Calculated properties

Ni diffusion in bulk Cu was studied in PBEsol (remark: the same calculation in r2SCAN missed its lab check), where its Q = E_f + Em (E_f = 0 if no defect must form) equals 2.38 eV.

Within r²SCAN+rVV10, a parallel bilayer of GaSe-type InS on SnSe2 with its upper layer shifted 7/12 of the cell's long diagonal from AbC CaaC stacking (labels start at the bottom plane, anions in upper case, common lattice imposed by strain, AbC AbbA falls at 1/3) (remark: not checked against measurements) is found to have an energy relative to AbC AbbA stacking of 9.28 meV per unit cell, a vertical separation between the closest atomic planes of neighboring layers of 3.173 Å and an electrostatic potential jump from the vacuum below to the vacuum above of 0.7 mV.